Calculated properties

heavily doped InGaZnO4 (R3m) in which 3.1×10²¹ bromine atoms per cm³ replace 6.25% of the oxygen atoms, Ga/Zn layer-ordered crystal, charge-neutral dopants repeated periodically, Ga_1Zn_3-coordinated site of symmetry 3m, cell at the pristine-host r2SCAN lattice, spin-orbit omitted by r2SCAN (remark: the same calculation in HSE06 missed its lab check; the structure may be peculiar to so small a cell) → computed shift in bandgap energy from the undoped to the doped crystal (host-like band edges) 0.242 eV
F-43m InSb host with yttrium incorporated at 3.12% of the indium lattice positions (4.5×10²⁰ cm⁻³), neutral dopants in a periodic supercell, lattice constants fixed at the undoped r2SCAN+rVV10 values, without SOC by r2SCAN (remark: the same calculation in HSE06 missed its lab check) → computed shift in bandgap energy from the undoped to the doped crystal (host-like band edges) 0.144 eV
hexagonal ZnO (P63mc) with V substituting for 6.25% of the Zn atoms (2.6×10²¹ cm⁻³), periodic charge-neutral doping, pristine r2SCAN lattice constants, SOC not included by TASK on r²SCAN geometries (remark: the same calculation in HSE06 missed its lab check; dopant states pin the Fermi level, so the carrier count is an estimate) → computed shift in bandgap energy from the undoped to the doped crystal (host-like band edges) 0.011 eV
4H-SiC (P63mc) with Ti on 2.78% of the Si sites (1.3×10²¹ cm⁻³), periodic array of neutral dopants, site beside 4 C (quasi-cubic), at the undoped r2SCAN lattice, site symmetry 3m, no spin-orbit coupling by r2SCAN (remark: the same calculation in HSE06 missed its lab check; another form is close in energy, and other methods may prefer it; other states lie between the host-like edges) → computed shift in bandgap energy from the undoped to the doped crystal (host-like band edges) -0.035 eV
ZnO (P63mc) with H on 1.39% of the O sites (5.9×10²⁰ cm⁻³), periodic array of neutral dopants, at the undoped r2SCAN lattice, no spin-orbit coupling by LAK on r²SCAN geometries (remark: the same calculation in HSE06 missed its lab check) → computed shift in bandgap energy from the undoped to the doped crystal (host-like band edges) 0.113 eV
F-43m CdTe host with phosphorus incorporated at 1.56% of the tellurium lattice positions (2.3×10²⁰ cm⁻³), neutral dopants in a periodic supercell, lattice constants fixed at the undoped r2SCAN+rVV10 values, without SOC by LAK on r²SCAN geometries (remark: the same calculation in HSE06 missed its lab check) → computed shift in bandgap energy from the undoped to the doped crystal (host-like band edges) -0.022 eV
Sn_Ti-doped cubic SrTiO3 (Pm-3m) at 6.25% Ti-site occupancy (1.0×10^21 cm^-3), periodic charge-neutral doping, pristine r2SCAN lattice constants, SOC not included by LAK on r²SCAN geometries (remark: the same calculation in HSE06 missed its lab check; forms that distort the whole host were lower) → computed shift in bandgap energy from the undoped to the doped crystal (host-like band edges) 0.079 eV
anatase TiO2 (I41/amd) with Ge on 1.56% of the Ti sites (4.6×10²⁰ cm⁻³), periodic array of neutral dopants, at the undoped r2SCAN lattice, no spin-orbit coupling by LAK on r²SCAN geometries (remark: the same calculation in HSE06 missed its lab check) → computed shift in bandgap energy from the undoped to the doped crystal (host-like band edges) 0.019 eV
F-43m AlP host with oxygen incorporated at 3.12% of the phosphorus lattice positions (7.6×10²⁰ cm⁻³), ordered neutral dopants, r2SCAN lattice parameters of the pristine host, site symmetry 3m, spin-orbit coupling neglected by HSE06 on r²SCAN geometries (remark: not checked against measurements; other states lie between the host-like edges) → computed shift in bandgap energy from the undoped to the doped crystal (host-like band edges) 0.057 eV, energy separation of filled and empty bands in the doped crystal at the calculated k-points 0.562 eV